Q: What does vdW-DF-cx give for Au4Ag5Sn3 in P3m1?
A: The near-Fermi-level density of states (DOS, window half-width ≈ 0.4 eV) is 0.228 states/eV per atom.

Task: estimate the vdW-DF-C09 result for monoclinic TiV3O8 in No. 10.
Answer: near-Fermi-level density of states (DOS, window half-width ≈ 0.4 eV) 0.474 states/eV per atom, spin polarization ratio near the Fermi energy 82.89 % and largest local magnetic moment (spin contribution) 1.164 μB

Q: What does r2SCAN+rVV10 give for hexagonal W2Ni3Si in No. 194?
A: The near-Fermi-level density of states (DOS, window half-width ≈ 0.4 eV) is 0.842 states/eV per atom.

Q: What does GGA-PBE give for trigonal ZrSi5C3Ge3 in No. 156?
A: The near-Fermi-level density of states (DOS, window half-width ≈ 0.4 eV) is 0.304 states/eV per atom.

Task: estimate the LDA result for trigonal Ta2Mo2Se5Te3 in No. 156 (remark: doubtful).
Answer: near-Fermi-level density of states (DOS, window half-width ≈ 0.4 eV) 0.438 states/eV per atom

Q: What does r²SCAN give for ZrTiV2O8 in C222 (-1% uniaxial strain along [100])?
A: The near-Fermi-level density of states (DOS, window half-width ≈ 0.4 eV) is 0.401 states/eV per atom, the spin polarization ratio near the Fermi energy is 99.49 % and the largest local magnetic moment (spin contribution) is 1.045 μB.

Task: estimate the LDA result for monoclinic Hf5N5O2 in No. 12.
Answer: near-Fermi-level density of states (DOS, window half-width ≈ 0.4 eV) 0.126 states/eV per atom

Task: estimate the TPSS result for monoclinic MoReS2Se2 in No. 6.
Answer: near-Fermi-level density of states (DOS, window half-width ≈ 0.4 eV) 0.182 states/eV per atom

Q: What does LAK give for rhombohedral Ga4C in No. 166?
A: The near-Fermi-level density of states (DOS, window half-width ≈ 0.4 eV) is 0.178 states/eV per atom.

Task: estimate the vdW-DF-cx result for trigonal Ta2TiCo9 in No. 164 (-1.2% [0001] uniaxial strain).
Answer: near-Fermi-level density of states (DOS, window half-width ≈ 0.4 eV) 1.213 states/eV per atom

Task: estimate the PW91 result for trigonal In4AlGaN3P3 in No. 156.
Answer: near-Fermi-level density of states (DOS, window half-width ≈ 0.4 eV) 0.081 states/eV per atom

Q: What does GGA-PBE give for orthorhombic dinickel germanide in No. 62 ((100) biaxial strain, ε = -3%)?
A: The near-Fermi-level density of states (DOS, window half-width ≈ 0.4 eV) is 0.431 states/eV per atom, the energy difference ΔE with respect to the unstrained lattice is 15.97 meV atom⁻¹ and the direction-averaged in-plane stress σip (positive for tension) is -5.960 GPa.

Q: What does GGA-PBE give for CoCu in P4/mmm?
A: The near-Fermi-level density of states (DOS, window half-width ≈ 0.4 eV) is 1.034 states/eV per atom, the spin polarization ratio near the Fermi energy is -66.43 % and the largest local magnetic moment (spin contribution) is 1.642 μB.

Q: What does WC give for monoclinic Ti4V3N7 in No. 12 (+2% [100] uniaxial strain)?
A: The near-Fermi-level density of states (DOS, window half-width ≈ 0.4 eV) is 0.506 states/eV per atom.

Task: estimate the GGA-PBEsol result for orthorhombic CoNi3Si8 in No. 65 (+1.5% [010] uniaxial strain).
Answer: near-Fermi-level density of states (DOS, window half-width ≈ 0.4 eV) 0.204 states/eV per atom, energy difference ΔE with respect to the unstrained lattice 1.283 meV atom⁻¹ and uniaxial stress σ (positive in tension) 1.956 GPa

Task: estimate the optB86b-vdW result for tetragonal Ga12PbSn in No. 123 (pressure: 6 GPa) (remark: doubtful).
Answer: near-Fermi-level density of states (DOS, window half-width ≈ 0.4 eV) 0.506 states/eV per atom

Q: What does GGA-PBEsol give for Fe3Pt2Pd3Mn4 in P2/m (remark: not the ground state)?
A: The near-Fermi-level density of states (DOS, window half-width ≈ 0.4 eV) is 1.115 states/eV per atom, the spin polarization ratio near the Fermi energy is -14.23 % and the largest local magnetic moment (spin contribution) is 3.265 μB.

Task: estimate the revPBE result for monoclinic Ga5AlN3Sb3 in No. 6.
Answer: near-Fermi-level density of states (DOS, window half-width ≈ 0.4 eV) 0.132 states/eV per atom

Q: What does PW91 give for cubic palladium diselenide in No. 205 (-3% [111] uniaxial strain)?
A: The near-Fermi-level density of states (DOS, window half-width ≈ 0.4 eV) is 0.564 states/eV per atom.

Task: estimate the GGA-PBE result for A-site-ordered perovskite calcium copper ruthenate.
Answer: near-Fermi-level density of states (DOS, window half-width ≈ 0.4 eV) 0.727 states/eV per atom, spin polarization ratio near the Fermi energy -0.04 % and largest local magnetic moment (spin contribution) 0.709 μB

Q: What does r²SCAN give for monoclinic TaNSe in No. 14?
A: The near-Fermi-level density of states (DOS, window half-width ≈ 0.4 eV) is 0.106 states/eV per atom.

Q: What does GGA-PBE give for tetragonal chromium(III) nitride in No. 139 (remark: doubtful)?
A: The near-Fermi-level density of states (DOS, window half-width ≈ 0.4 eV) is 0.505 states/eV per atom.

Q: What does GGA-PBEsol give for monoclinic Be2LiZnAl2 in No. 6?
A: The near-Fermi-level density of states (DOS, window half-width ≈ 0.4 eV) is 0.214 states/eV per atom.

Task: estimate the rev-vdW-DF2 result for trigonal GeYGa3Te7 in No. 156.
Answer: near-Fermi-level density of states (DOS, window half-width ≈ 0.4 eV) 0.379 states/eV per atom

Q: What does LDA give for hexagonal Mo3ReS8 in No. 187?
A: The near-Fermi-level density of states (DOS, window half-width ≈ 0.4 eV) is 0.257 states/eV per atom.

Q: What does GGA-PBEsol give for Pt3NiGe2Si2 in Pm (-2.4% uniaxial strain along [001])?
A: The near-Fermi-level density of states (DOS, window half-width ≈ 0.4 eV) is 0.274 states/eV per atom, the energy difference ΔE with respect to the unstrained lattice is 4.120 meV atom⁻¹ and the uniaxial stress σ (positive in tension) is -3.783 GPa.

Q: What does LDA give for monoclinic WMo3S4Te4 in No. 6 ((001) biaxial strain, ε = +1.5%)?
A: The near-Fermi-level density of states (DOS, window half-width ≈ 0.4 eV) is 0.374 states/eV per atom.

Task: estimate the AM05 result for monoclinic MnFeP2 in No. 8.
Answer: near-Fermi-level density of states (DOS, window half-width ≈ 0.4 eV) 0.767 states/eV per atom, spin polarization ratio near the Fermi energy -7.80 % and largest local magnetic moment (spin contribution) 0.496 μB

Q: What does GGA-PBEsol give for hexagonal MgCo6Ge3Si3 in No. 187 (+2.4% biaxial strain parallel to (0001), zero out-of-plane strain)?
A: The near-Fermi-level density of states (DOS, window half-width ≈ 0.4 eV) is 0.569 states/eV per atom.

Task: estimate the revPBE+D3(BJ) result for Ba2Sb in Pnma.
Answer: near-Fermi-level density of states (DOS, window half-width ≈ 0.4 eV) 0.924 states/eV per atom

Task: estimate the LDA result for Ti2Sn2S5Se3 in Pm.
Answer: near-Fermi-level density of states (DOS, window half-width ≈ 0.4 eV) 0.310 states/eV per atom

Task: estimate the GGA-PBE result for cubic ZnCuIn4O8 in No. 216.
Answer: near-Fermi-level density of states (DOS, window half-width ≈ 0.4 eV) 0.256 states/eV per atom, spin polarization ratio near the Fermi energy -77.58 % and largest local magnetic moment (spin contribution) 0.593 μB